DFT results

## β-silicon nitride, substitutional S on the N site, N 2c site on the threefold axis, +1 charge state, free-carrier scattering neglected, defect concentration 1 × 10²⁰ cm⁻³
HSE06 (partly with r²SCAN force constants) + T-matrix and Boltzmann transport results
remark: the same calculation in r2SCAN missed its lab check on dopants that give free carriers; the defect's scattering is probably a little low; this method makes the pure crystal's conductivity far too high
mean phonon-defect scattering rate (2 THz): 0.23 ns⁻¹
mean phonon-defect scattering rate (3 THz): 3.1 ns⁻¹
mean phonon-defect scattering rate (4 THz): 7.9 ns⁻¹
mean phonon-defect scattering rate (6 THz): 180 ns⁻¹
mean phonon-defect scattering rate (8 THz): 98 ns⁻¹
mean phonon-defect scattering rate (12 THz): 76 ns⁻¹

## amorphous SiO₂ surface with an OH density of 4.1 nm⁻², reaction [C2H3O2]* + Ru(PhEt)(Et-chd) → [C2H3O2]Ru(PhEt)* + Et-chd (Ru(PhEt)(Et-chd) = (1-ethyl-1,4-cyclohexadiene)(ethylbenzene)ruthenium) at a full inhibitor layer of acetic acid (bound by AcOH + OH* → C2H3O2* + H2O; 3.4 per nm²), 1.45 nm² supercell, gas pressure 10 Pa
transition-state theory on rev-vdW-DF2//r²SCAN+rVV10 results
remark: not checked against measurements; from a constrained structure, not a true saddle; one patch of a glass that a learned potential made; the products lie above the transition state; the slab has a lower form; with estimated vibrations
log10 of the net rate per site in s⁻¹, ignoring competing reactions (150 °C): -23.2
log10 of the net rate per site in s⁻¹, ignoring competing reactions (250 °C): -19.1
log10 of the net rate per site in s⁻¹, ignoring competing reactions (350 °C): -16.3

## gas-phase dissociation W(CO)4(SMe2) → W(CO)3(SMe2) + CO
ωB97M-V//ωB97X-D3(BJ) results
remark: not checked against measurements
bond dissociation energy at 0 K: 1.89 eV

## Ni-doped Pd(111) (one substitutional dopant, site 2.3 Å below the surface)
rev-vdW-DF2 results
remark: this method missed its lab check on pure metals; magnetic, but relaxed without spin
substitution energy (Ni taken from ferromagnetic solid Ni, Pd returned to solid Pd): 0.13 eV

## sublimation 1/2 In2(C2H7N2)2(Me)4(s) → InC4H13N2(g) (C2H7N2 has SMILES CN(C)[NH-]), 1-formula-unit primitive cell of a hypothetical P-1 molecular crystal, packed as in the analogous Ga compound
r²SCAN-D4//rev-vdW-DF2 results
remark: the same calculation in rev-vdW-DF2 missed its lab check on differences between like compounds; the real compound may be bridged, and far less volatile
static sublimation energy (no vibrations): 152.3 kJ/mol
sublimation enthalpy at 298 K: 144.5 kJ/mol

## single Ru adatom on fcc Co(111)
transition-state theory on r²SCAN+rVV10 with RPBE's prefactor results
remark: this method missed its lab check on barriers; only a scale, as the barrier is under 3 kT
rate per path of hopping in the easiest direction (25 °C): 4.9e+11 s⁻¹
rate per path of hopping in the easiest direction (100 °C): 6.5e+11 s⁻¹
rate per path of hopping in the easiest direction (250 °C): 9e+11 s⁻¹
rate per path of hopping in the easiest direction (400 °C): 1.1e+12 s⁻¹

## Ti substituting for Si at the Σ11 (113)[1-10] symmetric tilt grain boundary in fluorite CoSi2, one solute atom per 0.94 nm²
DFT (r2SCAN) results
remark: not checked against measurements; the host has moments that may be an artifact; the fracture surfaces are metastable
Rice-Wang change in the work of separation per solute atom (negative if embrittling) (solute at its most stable site on either fracture surface): -0.43 eV
change in the work of separation per area (solute at its most stable site on either fracture surface): -0.07 J/m²
free-surface segregation energy from a substitutional site in bulk CoSi2 (negative if bound) (solute at its most stable site on either fracture surface): -1.04 eV

## gas-phase ion-pair formation e⁻ + GaH2(OEt) → GaH2⁻ + OEt⁺ (rearranged) + e⁻
ωB97M-V//ωB97X-D3(BJ) results
remark: not checked against measurements
thermochemical threshold energy at 0 K: 9.03 eV

## formation of cyclo[CCHCH(O)CHCH]* and H* from cyclo[CH(O)CHCHCHCH]* on the W(110) facet
optB88-vdW//rev-vdW-DF2 results
remark: not checked against measurements
reaction energy (each species adsorbed separately): -0.15 eV

## bare NiAl(110), F atom (in F3S; bonded to S; one of 3 alike) of reacted SF6 (split into F3S (on Ni) and 3 × F (on Al)), coverage 1.08 per nm²
r²SCAN ΔSCF on r²SCAN+rVV10 geometries results
remark: its lab check passed, but had no case like this; other products may be lower
core-level F 1s binding energy (from the Fermi level, calibrated to one measured line): 686.30 eV

## 8-formula-unit anatase TiO₂ supercell with 1 Zr substituted for Ti, unstressed P-42m structure, a ≤ b in the ideal anatase setting
DFT (PBEsol) results
remark: the same calculation in PBEsol on the r2SCAN+rVV10 structure missed its lab check
optical permittivity along a: 6.55
optical permittivity along b: 6.55
optical permittivity along c: 5.94

## amorphous In-Ga-Zn oxide (In:Ga:Zn = 2:3:1), Zn atom (bonded to 4 O; 3.04 Å from the defect) at interstitial H (charge -1; as H on metal; nearest metals Ga at 1.6 Å, In at 2.2 Å, Ga at 3.0 Å, Zn at 3.0 Å and Ga at 3.3 Å)
LAK on r²SCAN geometries results
remark: such values missed their lab check; a learned potential made the glass; usually not the lowest form at this charge; includes a lasting rearrangement of the glass
quadrupole coupling C_Q of ⁶⁷Zn: 23.2 MHz